Simulation summary

Formula	Symmetry	System	Theory	Remark	Result
diamond cubic Si	-	aluminum–selenium complex (Al_Si–Se_Si), spin-polarized, total moment 0 μB at charge state +1 and 1 μB at charge state 0	HSE06 hybrid DFT	such values missed their lab check	relaxation energy in charge state +1, from the equilibrium geometry of charge state 0 0.05 eV; Huang–Rhys factor in charge state +1, starting from the geometry of charge state 0 2.2; ħΩ (charge +1, +1/0 configuration coordinate) 22 meV; relaxation energy in charge state 0, from the equilibrium geometry of charge state +1 0.04 eV; Huang–Rhys factor in charge state 0, starting from the geometry of charge state +1 2.0; ħΩ (charge 0, +1/0 configuration coordinate) 21 meV
wurtzite AlN	-	phosphorus atom occupying an aluminum lattice site (P_Al), spin state with total moment 1 μB for defect charge +1 and 0 μB for defect charge 0, metastable form of the defect at charge 0	r2SCAN meta-GGA	one charge is never the lowest (negative U); such values missed their lab check	relaxation energy in charge state +1, from the equilibrium geometry of charge state 0 2.01 eV; relaxation energy in charge state 0, from the equilibrium geometry of charge state +1 2.12 eV
tetragonal TiSrO3	I4/mcm, No. 140	manganese atom occupying a titanium lattice site (Mn_Ti), spin-polarized, total moment 4 μB at charge state -1 and 5 μB at charge state -2	DD-r2SCAN	depends on the cell's size; may include a distortion of the host itself; from an extrapolated curve; such values missed their lab check	relaxation energy in charge state -2, from the equilibrium geometry of charge state -1 1.32 eV; Huang–Rhys factor in charge state -2, starting from the geometry of charge state -1 33
alpha-Al2O3	R-3c, No. 167	arsenic atom occupying an aluminum lattice site (As_Al), spin-polarized, total moment 1 μB at charge state +1 and 0 μB at charge state 0	r2SCAN meta-GGA	one charge is never the lowest (negative U); such values missed their lab check	relaxation energy in charge state +1, from the equilibrium geometry of charge state 0 1.32 eV; Huang–Rhys factor in charge state +1, starting from the geometry of charge state 0 18; ħΩ (charge +1, +1/0 configuration coordinate) 63 meV; relaxation energy in charge state 0, from the equilibrium geometry of charge state +1 1.52 eV; Huang–Rhys factor in charge state 0, starting from the geometry of charge state +1 21; ħΩ (charge 0, +1/0 configuration coordinate) 65 meV